Simulation summary

At the HSE level, Ta substituting for Cr in CrF5 (Pbcm) (1 in 4) shows a calculated gap between filled and empty levels of 2.851 eV, a net spin moment of the cell of 3 μB and a largest spin moment on one atom of 1.022 μB. According to GGA-PBEsol, an Au_Mo center in strontium molybdate (C2/c) (1-in-4 replacement) has a calculated gap between filled and empty levels of 0.273 eV. According to AM05, a Ru_In center (site 3 of 4) in In4NP2As (P1) (1-in-16 replacement) has a calculated gap between filled and empty levels of 0.000 eV. According to revTPSS, an In_Cu center (site 1 of 2) in kesterite CZGS (1-in-8 replacement) has a calculated gap between filled and empty levels of 0.000 eV. According to PBEsol+SOC, a Be_Pb center in lead diselenide (I4/mcm) (1-in-8 replacement) has a calculated gap between filled and empty levels of 0.000 eV. According to HSE, a Ta_Mo center in wolframite-type nickel molybdate (P2/c) (1-in-4 replacement) has a calculated gap between filled and empty levels of 0.509 eV and a largest spin moment on one atom of 1.703 μB. At the HSE level, a Bi_Te center in CdZn2STe2 (C222) (x_Bi = 12.5%) shows a calculated gap between filled and empty levels of 0.000 eV. According to LDA, a Ni_Ir center in iridium triarsenide (Im-3) (1-in-8 replacement) has a calculated gap between filled and empty levels of 0.000 eV.